Ag₂AuSn (No. 156), (0001)-plane biaxial strain: +1.5% by DFT-LDA => D(E) averaged from about 0.2 eV below to about 0.2 eV above E_F 0.321 states/eV per atom, Fermi velocity averaged over the Fermi surface 10.37 10⁵ m/s
Mg₃SbBi (No. 156), (0001)-plane biaxial strain: -1.6% by GGA-PBEsol (remark: without LO-TO splitting) => highest optical phonon frequency at Γ 245 cm⁻¹